Computed values

Formula; Symmetry; Case; observed; Functional; Remark; Result
Ti3Ir2NiAl3; P-62m, No. 189; -; -; HSE; -; DOS within ~0.2 eV of EF 0.098 states/eV per atom
CrLi8; I4/mmm, No. 139; lattice parameters set to CrAu8 values; -; r²SCAN; -; "DOS within ~0.2 eV of EF 0.296 states/eV per atom; spin polarization ratio near the Fermi energy -23.99 %; largest atomic spin magnetic moment 4.405 Bohr magnetons"
La2GaAl2Ge; P-6m2, No. 187; -; -; r²SCAN; -; DOS within ~0.2 eV of EF 0.402 states/eV per atom
HfTaW2C4; Cmmm, No. 65; -; -; MS0; -; DOS within ~0.2 eV of EF 0.339 states/eV per atom
MgLi5; P-62m, No. 189; -; -; GGA-PBEsol; -; DOS within ~0.2 eV of EF 0.467 states/eV per atom
full-Heusler MnCo2Sn; -; +3% strain along [110], no Poisson relaxation; unstrained MnCo2Sn (L2_1, Fm-3m): ordered moment 3.6 μB (for Mn); GGA-PBEsol; -; "DOS within ~0.2 eV of EF 0.355 states/eV per atom; ⟨vF⟩ 5.073 10⁵ m/s; spin polarization ratio near the Fermi energy 75.51 %; largest atomic spin magnetic moment 3.184 Bohr magnetons; strain energy Es 11.12 meV/atom; uniaxial stress (tension positive) 8.914 GPa"
MnPbAl2; I4/mmm, No. 139; -; -; LDA+SOC; -; "DOS within ~0.2 eV of EF 0.491 states/eV per atom; largest atomic spin magnetic moment 3.185 Bohr magnetons; maximum magnitude of the site-projected orbital moment 0.096 Bohr magnetons"
GeSi6C; P3m1, No. 156; -; -; WC; -; DOS within ~0.2 eV of EF 0.102 states/eV per atom
YScCuAg; P4mm, No. 99; lattice parameters set to YScAuAg values; -; WC; -; "DOS within ~0.2 eV of EF 0.742 states/eV per atom; ⟨vF⟩ 3.929 10⁵ m/s"
TaVSi2Sb2; P4mm, No. 99; -; -; AM05; -; DOS within ~0.2 eV of EF 0.243 states/eV per atom
La6Al2O; Fm-3m, No. 225; +0.75% [110] uniaxial strain; -; GGA-PBEsol; -; "DOS within ~0.2 eV of EF 1.053 states/eV per atom; strain energy Es 0.302 meV/atom; uniaxial stress (tension positive) 0.479 GPa"
V5Pt; Cmmm, No. 65; lattice parameters set to V5Ni values; -; GGA-PBEsol; -; DOS within ~0.2 eV of EF 0.808 states/eV per atom
Pt6AgSb; Fm-3m, No. 225; -; -; HSE; -; "DOS within ~0.2 eV of EF 0.486 states/eV per atom; Voigt–Reuss–Hill shear modulus 52.70 GPa; E_VRH 146.5 GPa; elastic tensor component C11 273.7 GPa; elastic tensor component C12 197.1 GPa; elastic tensor component C44 65.24 GPa"
BaPtSn2Si; I4mm, No. 107; -; -; GGA-PBEsol; -; DOS within ~0.2 eV of EF 0.300 states/eV per atom
BaCu2As2; P4/nmm; on the lattice of BaCu2Sb2; -; HSE; -; DOS within ~0.2 eV of EF 0.366 states/eV per atom
YCuIn5; P4/mmm, No. 123; -; -; GGA-PBEsol; -; DOS within ~0.2 eV of EF 0.419 states/eV per atom
MgLaZn; P-62m, No. 189; -; -; DFT-LDA; -; DOS within ~0.2 eV of EF 0.886 states/eV per atom
Mg2ScZn6; P6/mmm, No. 191; -; -; vdW-DF; -; DOS within ~0.2 eV of EF 0.498 states/eV per atom
Mo6RuAg; Pm-3, No. 200; -; -; GGA-PBEsol; -; "DOS within ~0.2 eV of EF 1.187 states/eV per atom; Voigt–Reuss–Hill shear modulus 29.97 GPa; E_VRH 86.61 GPa; elastic tensor component C11 459.6 GPa; elastic tensor component C12 165.1 GPa; elastic tensor component C44 0.46 GPa"
ErPtBi; F-43m; -2% biaxial strain in the (001) plane; -; r²SCAN; doubtful: the differences between the cells may be largely numerical noise or rounding; "DOS within ~0.2 eV of EF 2.256 states/eV per atom; ⟨vF⟩ 0.340 10⁵ m/s; spin polarization ratio near the Fermi energy -96.59 %"
Ag2B; Pnnm, No. 58; lattice parameters set to Pt2B values; -; optB88-vdW; -; DOS within ~0.2 eV of EF 0.487 states/eV per atom
Al2ZrTi; P4mm, No. 99; -; -; r2SCAN+rVV10; -; "DOS within ~0.2 eV of EF 0.806 states/eV per atom; ⟨vF⟩ 3.340 10⁵ m/s"
SnGe9; R3m, No. 160; -; -; r²SCAN; -; DOS within ~0.2 eV of EF 0.025 states/eV per atom
In3SbTe2; Immm, No. 71; 0.5 GPa; -; DFT-LDA; -; DOS within ~0.2 eV of EF 0.278 states/eV per atom
Ta4TiN5; P-6m2; -; -; r²SCAN; -; DOS within ~0.2 eV of EF 0.284 states/eV per atom
Sn7C; Pmm2, No. 25; -; -; DFT-LDA; -; DOS within ~0.2 eV of EF 0.210 states/eV per atom
ScAg2Zn; Fm-3m, No. 225; -; -; optB88-vdW; -; "DOS within ~0.2 eV of EF 0.668 states/eV per atom; ⟨vF⟩ 4.964 10⁵ m/s; Voigt–Reuss–Hill shear modulus 27.19 GPa; E_VRH 74.82 GPa; elastic tensor component C11 117.0 GPa; elastic tensor component C12 92.30 GPa"
YZrCu2Ge2; P-6m2, No. 187; -; -; DFT-LDA; -; DOS within ~0.2 eV of EF 0.338 states/eV per atom
Nb2TaMo; Cmm2, No. 35; -; -; HSE; -; "DOS within ~0.2 eV of EF 0.841 states/eV per atom; ⟨vF⟩ 5.472 10⁵ m/s"
Ge2SiC; Pmm2, No. 25; (001) plane strained biaxially by -1.5%; -; r2SCAN+D3(BJ)-ATM; -; "DOS within ~0.2 eV of EF 0.210 states/eV per atom; ⟨vF⟩ 9.734 10⁵ m/s"
Pt2IrCu3; P4/mmm, No. 123; -; -; HSE; -; DOS within ~0.2 eV of EF 0.745 states/eV per atom
ScAgCuAl; F-43m; -; -; HSEsol; -; "DOS within ~0.2 eV of EF 0.294 states/eV per atom; ⟨vF⟩ 7.282 10⁵ m/s; Voigt–Reuss–Hill shear modulus 42.18 GPa; E_VRH 112.4 GPa; elastic tensor component C11 142.4 GPa; elastic tensor component C12 96.15 GPa"